First-principles data

Ta2MoN3 [P-6m2], (11-20) surface, 8.7 Å slab / PBEsol / E_surf: 2.74 J/m²